First-principles data

Compound, Space group, Method, ε2^inter(3 eV), ε2^inter(5 eV)
hafnium niobium telluride (HfNbTe4), P-3m1, r2SCAN+rVV10, 6.6, 8.3